DFT results

| formula | system | method | remark | Br 3d5/2 core ionization energy (relative to the vacuum level of the surface with no adsorbate, calibrated using one experimental peak) [eV] |
|---|---|---|---|---|
| hydroxylated α-cristobalite SiO2(101) (single silanols, 4.9 OH/nm²) | Br atom (in BrHOSb; bonded to Sb) of the adsorbed product of the step O-SbBr2* + H2O → O-SbBr(OH)* + HBr (earlier: SbBr3 binds at O-H and loses Br as HBr), areal coverage of 0.61 per square nanometer | r2SCAN ΔSCF on r2SCAN+rVV10 geometries | its lab check passed, but had no case like this; the product may have lower forms; less sure, as electrons probably drifted into a level that the hole pulls down | 75.71 |